Q: What does a learned potential, harmonic, on a structure that the potential relaxed and DFT didn't give for Ga₂SiO₅ [P-1]?
A: The minimum optical mode frequency at Γ from a machine-learning force field (MLFF, imaginary modes negative) is 118 cm^-1, the highest Γ-point phonon frequency without LO-TO splitting (machine-learning potential) is 1005 cm^-1, the minimum phonon frequency over cell-doubling q-points with a machine-learned interatomic potential (negative values denote imaginary frequencies) is 74 cm^-1, the wavenumber of the largest imaginary mode from a machine-learned force field (written as negative, 0 if absent) is 0 cm^-1, the maximum phonon frequency (machine-learning potential) is 1083 cm^-1 and the mean phonon frequency ⟨ω⟩ (MLIP) is 469 cm^-1.